Calculated properties

[r2SCAN] Y3GeC (#63), (100) facet, 3.7 Å film (remark: doubtful: the cells may differ in a second way, such as a distortion that only some of them made, so their differences needn't come from the stated change): surface energy = 1.0 J m-2
[LDA] 2H-WS2 (P63/mmc), C substituting for S, 1 in 16 (remark: doubtful: it includes the strain energy of another functional's geometry): ΔE_sub = 4.0 eV
[r2SCAN] Ga2S3 (gallium sesquisulfide) (#8), Zn on the Ga site (ZnGa) (site 4 of 4), 1 in 12: ΔE_sub = 0.4 eV
[rev-vdW-DF2] ordered Ba2Si0.5Ge0.5 (#166), (11-20) facet, 11.1 Å film (remark: doubtful: it includes the strain energy of another functional's geometry): surface energy = 0.5 J m-2